Calculated properties

We ran DFT-r2SCAN on the (10-11) face of rhombohedral AsNaS2 (R-3, rhombohedral) and found that its ionization potential (IP) is 5.80 eV. We ran r2SCAN+rVV10 on the (0001) face of rhombohedral CuS3Sb (R-3, rhombohedral) and found that its ionization potential (IP) is 5.95 eV.